First-principles data

HSE06 run on cubic Y2O3 (Ia-3, cubic), Zr_Y–F_O complex, charge -1, spin 1/2, on the Y site with 6 O at a mean 2.28 Å, about C1 symmetry, nucleus: Y with 5 O at 2.22 to 2.35 Å and 1 F at 2.31 Å, with the most spin (remark: hardly checked against measurements for such a metal; the orbital term is left out, and may be large; the isotropic part lacks core polarization) finished: smallest-magnitude principal component of A(⁸⁹Y) = -49.9 MHz, intermediate-magnitude principal component of A(⁸⁹Y) = -50.4 MHz, yttrium-89 principal hyperfine coupling of greatest magnitude = -58.9 MHz